Crystal	Space group	Case	Theory	Remark	Result
clean NiSi(010) surface (indexed in Pnma with b as the shortest axis)	-	F atom (bonded to Mo; 3.0 Å above the adsorbate-free surface's top heavy atom) of intact adsorbed MoF6, adsorbate coverage of 0.89 per nm²	RPBE ΔSCF on r2SCAN+rVV10 geometries	not checked against measurements; the thin slab distorts; the surface is metastable, as it has a lower form; partly dissociated, with a bond stretched by over 18%; at best metastable, as a reacted form is lower	F 1s BE shift (after adding the work function of the surface without adsorbates, reference: F attached to Mo in MoF6 vapor) -4.25 eV
amorphous form of InGaZnO4	-	O atom (bonded to 2 Ga and 1 Zn; 2.49 Å from the defect) at an O vacancy holding two H (charge 0; as two H on metals; the missing O was bonded to 2 Ga and 1 Zn; nearest metals Ga at 1.9 Å, Zn at 2.1 Å, Ga at 2.5 Å, Ga at 3.1 Å and Zn at 3.4 Å)	r2SCAN meta-GGA	not checked against measurements; a learned potential made the glass; with the core hole its sign may differ	initial-state O 1s core-level shift (CLS) from the mean O binding energy in the defect-free film -0.07 eV; ΔE_B(O 1s, initial state) with respect to the same site in the defect-free cell -0.44 eV
bare (110) face of molybdenum	-	reaction EtI → I* + C2H5* (EtI = iodoethane), surface cell area 1.12 nm²	r2SCAN+rVV10	this method missed its lab check on barriers; a lower path may exist	E_TS − E_IS, with the adsorbed state as initial state (IS) 0.09 eV; TS energy relative to separated reactants -1.47 eV
α-Al2O3	R-3c	interstitial Co, net spin 3 μB at charge +2 and 2 μB at charge +1	DD-r2SCAN	-	trap level E_t − E_v (+2/+1) 4.90 eV; trap depth E_c − E_t (+2/+1) 5.25 eV